Simulation summary

[rev-vdW-DF2] SiO2(101) (α-cristobalite, 4.9 single silanols/nm²), band of the Mo-H stretch of MoH bonded to two N and O (one mode per cell) at the reacting site after the step O-Mo(NMe2)3* → O-MoH(NMe2)2* + MeN=CH2 (earlier: Mo(NMe2)4 binds at O-H and loses NMe2 as HNMe2), 1.6 nm² supercell (remark: not checked against measurements; the product may have lower forms): surface-normal component of the infrared intensity per cell = 27 km/mol
[HSE06 at r2SCAN's lattice] wurtzite GaN in P63mc, B on Ga's site next to Sn on Ga's site, charge +1, C1 symmetry, local vibrational mode: the 3rd highest of 7 (remark: may lie within the host's longitudinal optical band): harm. freq. = 768 cm-1
[r2SCAN on r2SCAN+rVV10 geometries] GeO2 in non-crystalline form, one NH3 molecule, at one cell's bottleneck, in a ring of 11 Ge and 11 O atoms, centred 2.21 Å from the nearest atom of the undisturbed glass, closest contact H to O 1.84 Å (remark: not checked against measurements; a learned potential made the glass; a lower path may be missing): permeation barrier (highest point on the lowest-barrier path through the glass, relative to the free gas) = 0.44 eV, diffusion barrier (highest point on the lowest-barrier path through the glass, relative to the lowest-energy site) = 1.41 eV
[rev-vdW-DF2] the reaction CH3CH2I* → CH2CH2I* + H* on Ru(0001) precovered with 1.3 cod per nm², 1.59 nm² cell, cod: 1,5-cyclooctadiene (remark: this method missed its lab check on clean surfaces' barriers; the saddle is mainly another motion than the bond's breaking; a reactant or product has no intact minimum; further bonds break past the saddle): forward activation barrier from the adsorbed reactant = 0.10 eV